First-principles data

amorphous Ga-Zn oxide (Ga:Zn = 5:1), O atom (neighbours Ga at 1.90 Å (which has 5 O), Ga at 1.95 Å (6 O), Zn at 1.97 Å (4 O); 2.69 Å from the defect) at interstitial H (charge -1; as H on metal; nearest metals Ga at 1.5 Å, Zn at 2.0 Å, Ga at 3.0 Å, Ga at 3.3 Å and Ga at 3.3 Å)
functional: LAK ΔSCF on r2SCAN geometries
remark: not checked against measurements; a learned potential made the glass; usually not the lowest form at this charge; includes a lasting rearrangement of the glass; without the cell's charged background, about 0.2 eV higher per unit of positive charge
E_B(O 1s) − ⟨E_B(O 1s, defect-free film)⟩: -1.32 eV

surface of amorphous InGaZnO₄, initially clean, with HF adsorbed at an areal density of 3.4 nm⁻², 1.16 nm² surface cell
functional: HSE06//r2SCAN+rVV10
remark: a rebuilt layer, which a real surface needn't reach; one patch of a glass that a learned potential made
vacuum-level shift ΔE_vac from the unmodified surface, with the slab-interior potential as reference: -0.12 eV